DFT results

* WMoSSe3 [P2/m], atomically thin sheet, number of layers: 2: r2SCAN+D3(BJ) E_vac − E_VBM 5.5 eV
* HfTiSnS6, neutral titanium-on-hafnium antisite defect (Ti_Hf) in a sheet, 36-atom simulation cell, with respect to the elemental phases: GGA-PBEsol defect formation enthalpy ΔHf 0.8 eV
* MgCuAs [P3m1]: GGA-PBEsol E_f -0.3 eV per atom
* (100)-oriented ThNiSi surface [I4_1md], slab thickness = 8.1 Å: GGA-PBEsol density of states within about 0.2 eV of the Fermi energy 0.825 states/eV per atom